Q: What does HSEsol give for Ag15CdIn15SnSe16S16 [C2] (no spin)?
A: The mass density is 5.42 g/cm³.

Task: estimate the r2SCAN+rVV10 result for the neutral Te vacancy in SnHgAg2Te4 [I-4, No. 82].
Answer: vacancy-induced change in total magnetic moment 0.00 μ_B

Task: estimate the r2SCAN+U+rVV10 result for rhombohedral Mg<sub>4</sub>NiO<sub>4</sub>(OH)<sub>2</sub> [#166].
Answer: exfoliation energy (E<sub>exf</sub>) 40.2 meV/Å² and non-dispersion part of the exfoliation energy 21.7 meV/Å²

Q: What does an optimally tuned hybrid (PBE-based) give for monoclinic La<sub>2</sub>GaN<sub>3</sub> [#15]?
A: The optimally tuned short-range exact-exchange fraction is 14.7 % and the quadratic spread of the Wannier function used to tune the functional is 2.72 Å².

Q: What does r2SCAN+rVV10 give for the (100) surface of Nb2F5 [Im-3m] (remark: about 1.1 eV more on a face of like energy)?
A: The CBM depth below vacuum (semi-local functional) is 4.06 eV and the VBM depth below vacuum (semi-local functional) is 4.37 eV.

Q: What does r²SCAN give for monoclinic Zn<sub>3</sub>In<sub>2</sub>F<sub>8</sub> [#12]?
A: The ΔE<sub>f</sub> is -2.33 eV per atom.

Task: estimate the r2SCAN+U result for orthorhombic Cu<sub>2</sub>NiTeO<sub>6</sub> [#24].
Answer: ΔE<sub>f</sub> -1.05 eV per atom

Task: estimate the r²SCAN result for Sm2AlGe3 [Pnma].
Answer: Wulff shape elongation 1.11, degree of flatness of the equilibrium particle shape 1.18, relative area of the most exposed facet family in the Wulff construction 20 %, weighted surface energy of the Wulff shape 0.92 J m-2, E<sub>f</sub> of a 5 nm nanoparticle -0.588 eV per atom and sphericity of the Wulff shape 0.95

Task: estimate the a hydrogen-like model (on r2SCAN's band mass) result for Ag<sub>i</sub> in vysotskite (PdS) [#84] (remark: a hydrogen-like estimate).
Answer: donor energy level below the bottom of the conduction band 0.02 eV and ionization energy of the deepest defect level, measured from the nearer band edge 0.02 eV

Q: What does GGA-PBEsol give for rhombohedral Ca<sub>2</sub>Rh<sub>3</sub>Sb [#166]?
A: The mass density is 7.59 g/cm³, the decomposition energy (negative if stable) is -10 meV/atom and the N(E<sub>F</sub>) is 0.54 per eV per atom.

Task: estimate the HSE result for hexagonal LiTaO<sub>2</sub> [#194].
Answer: calculated VBM–CBM gap 2.71 eV

Q: What does r2SCAN, harmonic give for orthorhombic BaZn<sub>2</sub>O<sub>3</sub> [#36]?
A: The r2SCAN-calculated lowest optical vibrational frequency at Γ (minus sign for imaginary modes) is 63 cm^-1, the highest optical phonon frequency at the Gamma point calculated with r2SCAN without LO/TO splitting is 580 cm^-1, the lowest r2SCAN phonon frequency at zone-boundary points q = G/2 (negative if imaginary) is -16 cm^-1, the frequency of the most unstable phonon mode from r2SCAN (negative, or 0 if all modes are stable) is -16 cm^-1 and the maximum phonon frequency (r2SCAN) is 588 cm^-1.